Simulation summary

## MgHg2ZnTe4 (Pmm2, No. 25)
PET-OMAD-S (machine-learned potential) results
min. optical phonon freq. at Γ (imag. as negative): 20.60 1/cm